Computed values

Formula, Symmetry, System, Functional, Result, measured
ordered Ba₀.₅Ca₀.₅Sb₂, #6, -, PBE, a 4.847 Å; unit-cell parameter b 4.397 Å; c-axis lattice parameter 9.430 Å, -
In₂GaP₂Sb(112̄0) surface, #156, t_film = 8.5 Å, HSE06, computed minimum direct band gap 1.526 eV, -
monoclinic zirconia(0 0 1) surface, -, t_film = 5.2 Å, HSE06@PBE, E_vac − E_CBM 2.5 eV, ZrO2 (phase not stated): electron affinity = 2.5 eV
TaNb₂MoAl₁₂, #47, "V_{Al}× (site 6 of 6), supercell of 32 atoms", PBEsol, electronic density of states near the Fermi level (within about 0.4 eV) 0.290 states/eV per atom, -
Li₃Zn₂SbO₆(0 1 0) surface, #12, t_film = 13.4 Å, PBEsol, E_vac − E_CBM 3.1 eV, -
Hf₃SnZr₄S₁₆, #12, -, PET-MAD-S 1.6+D3(BJ) (machine-learned potential), Hill-averaged shear modulus G_H 23.35 GPa; Young's modulus (Voigt–Reuss–Hill average) 57.74 GPa; maximum zone-centre vibrational frequency of the computational cell 330.9 1/cm; alloy formation enthalpy from the P2/m parent compounds HfZrS₄ and SnZrS₄ 2.218 meV/atom; ν_H 0.236, -
3C-gallium phosphide(1 1 0) surface, -, t_film = 7.7 Å, PBEsol, computed electronic band gap 1.1 eV, GaP (F-43m): band gap = 2.25 eV (p-type)
eta-AuSn₄, #68, "Ag_{Au}, with 25% silver", PBE, electronic density of states near the Fermi level (within about 0.4 eV) 0.428 states/eV per atom, -
ordered In₀.₅Ga₀.₅AlO₃, #1, "Fᵢ×, supercell of 30 atoms", r2SCAN, maximum atomic displacement in the host lattice 0.914 Å, -
ordered MoS₁.₂₅Se₀.₇₅, #156, "W_{Mo} (site 1 of 4), 1-in-12 replacement", PBE+D3(BJ), a 3.196 Å; c-axis lattice parameter 24.65 Å; mean distance between the dopant and its 6 nearest neighbours 2.463 Å; relative change in volume per atom 0.070 %, -
Ti2Ag, I4/mmm, "(001) surface, 17.9 Å film", r2SCAN+rVV10, electronic density of states near the Fermi level (within about 0.2 eV) 1.149 states/eV per atom, -
L12 MgAg3, Pm-3m, "(111) surface, 7.1 Å film", r2SCAN, electron work function 4.3 eV, -
ordered KAl₀.₅In₀.₅Te₂, #121, -, PBE, hole effective mass (harmonic mean over directions) 0.612 m_0, -
ordered Cd₀.₂₅Zn₀.₇₅O, #156, -, PBE, mean atomic volume 13 A^3/atom, -
ordered Zr₀.₅Ti₀.₅O₂, #47, -, PBE, heat of formation -3.2 eV/atom, ZrTiO4 (Pbcn): formation enthalpy = -2024.1 kJ/mol (298 K)
Hf₂TiC₃, #164, -, r2SCAN, a 3.215 Å; c-axis lattice parameter 7.847 Å, -